Simulation summary

crystal & symmetry & system & theory & remark & result \\
\hline
monoclinic Ga$_2$Al$_2$P$_3$As & Pm & neutral vacant As site, 32-atom cell & GGA-PBEsol & doubtful: the moment doesn't fit the electron count, so bands are partly filled on this k-mesh & total spin magnetic moment of the cell 0.667 μB; largest single-site spin moment (m$_{max}$) 0.076 μB \\
monoclinic Tl$_5$Br$_4$I & C2/m & (100) facet, 13.5 Å film & r²SCAN & - & surface energy per unit area 0.20 J/m2 \\
trigonal HfNi$_3$Zn$_2$ & P-3m1 & - & r²SCAN & - & D(E) averaged from about 0.4 eV below to about 0.4 eV above E$_F$ 0.590 states/eV per atom \\
orthorhombic WP$_2$ & - & (100) facet, 6.3 Å film & GAM & - & D(E) averaged from about 0.2 eV below to about 0.2 eV above E$_F$ 0.643 states/eV per atom \\
hexagonal MgGdAg & P-62m & (10-10) facet, 6.6 Å film & HSE & not the ground state; doubtful: the result may have an error that comes from the set-up or the analysis & largest single-site spin moment (m$_{max}$) 7.551 μB \\
trigonal Nd$_2$O$_2$S & P-3m1 & (10-11) facet, 9.0 Å film & GGA-PBEsol & - & EA 1.53 eV \\
orthorhombic Ti$_2$Pt$_3$Ni$_3$ & Pmmm & neutral antisite Ti on the Pt sublattice (next to 6 Ni, 2 Pt and 4 Ti), 32-atom cell, from the pure elements & GGA-PBEsol & - & formation energy 1.38 eV \\
monoclinic Ba$_2$Mg$_2$Au$_2$Si$_3$Ge & C2 & - & DFT-LDA & doubtful: it includes the strain energy of another functional's geometry & formation energy -0.53 eV per atom \\
tetragonal Ca$_2$Rh$_3$CuSb$_4$ & P-4m2 & neutral vacant Sb site (site 2 of 3), 30-atom cell & r²SCAN & - & D(E) averaged from about 0.4 eV below to about 0.4 eV above E$_F$ 0.554 states/eV per atom \\
orthorhombic Rb$_3$NbSe$_2$Te$_2$ & Fmm2 & - & HISS & - & bulk modulus B$_0$ 13 GPa \\
MgBeGe2P4 & C2 & - & MACE-MPA-0 (machine-learned potential) & - & average volume per atom 20.0 Å3/atom \\
rhombohedral ScGa$_2$CrO$_6$ & R3 & - & GGA-PBEsol & - & elastic constant C$_{44}$ 84.28 GPa; frequency of the highest optical mode at Γ in the computed cell 654.1 1/cm; largest single-site spin moment (m$_{max}$) 2.505 μB; Poisson's ratio (Hill) 0.317; v$_L$ (polycrystal) 7.666 km s⁻¹; transverse wave speed c$_T$ in a polycrystalline solid 3.965 km s⁻¹ \\
rhombohedral Cu$_7$Al$_6$ & R-3m & - & GGA-PBEsol & - & average volume per atom 13.2 Å3/atom \\
tetragonal Ti$_2$Rh & I4/mmm & W-on-Rh substitution, 1 in 9 & r²SCAN & - & energy of substitution 2.36 eV \\
orthorhombic MgZrN$_2$ & Pnma & - & r²SCAN & - & average volume per atom 13.3 Å3/atom \\
monoclinic V$_2$Te$_3$ & C2/m & - & DFT-LDA & doubtful: it includes the strain energy of another functional's geometry & formation energy -0.31 eV per atom \\